| crystal | symmetry | system | theory | remark | result | measured |
|---|---|---|---|---|---|---|
| Pd4H3 | R-3m | - | anisotropic Eliashberg theory in PBEsol | - | superconducting transition temperature from anisotropic Eliashberg theory 2.5 K | - |
| W3IrPt2 | P-6m2 | - | r2SCAN meta-GGA | - | heat of formation -0.11 eV atom⁻¹ | - |
| Te2SeO7 | Pnma | - | r2SCAN+D4 | - | heat of formation -0.91 eV atom⁻¹ | - |
| PbGeS3 | P21 | - | r2SCAN+rVV10 | without LO-TO splitting | ω_max(Γ) 418 cm⁻¹ | - |
| KI5O12 | C2 | start: r²SCAN | GW (G₀W₀@r2SCAN) | - | calculated band-gap energy 4.65 eV | - |
| EuAgCl4 | I41/a | - | r2SCAN+rVV10 | - | crystal density 4.46 g/cm3; energy relative to competing phases 29 meV/atom; crystal binding energy relative to isolated atoms 3.62 eV atom⁻¹; density of states at the Fermi energy 0.52 per eV per atom | - |
| RbGeH3 | R3m | - | HSE06 hybrid DFT | - | calculated band-gap energy 2.72 eV | - |
| RbNbB2O6 | Pmn21 | - | r2SCAN meta-GGA | - | average effective mass of the heavier carrier 2.34 mₑ; heavier-to-lighter carrier mean effective mass ratio 1.90 | - |
| TiCoAs | Pnma | - | r2SCAN meta-GGA | - | crystal density 7.57 g/cm3; crystal binding energy relative to isolated atoms 4.86 eV atom⁻¹; density of states at the Fermi energy 0.189 per eV per atom | - |
| Sr2(CN2)F2 | P-3m1 | - | r2SCAN+rVV10 | - | net magnetization 0.00 μ_B/atom | - |
| KNa2AgBr4 | I-4m2 | - | HSE06 hybrid DFT | - | calculated minimum direct band gap 4.45 eV | - |
| SnS2 | I41/amd | - | r2SCAN+rVV10 | - | crystal density 4.11 g/cm3; energy relative to competing phases 220 meV/atom; crystal binding energy relative to isolated atoms 3.51 eV atom⁻¹ | SnS2 (P-3m1): cohesive energy = 3.49 eV per atom (heats of formation); SnS2 (berndtite, P-3m1): density = 4.5 g/cm³ (synthetic) |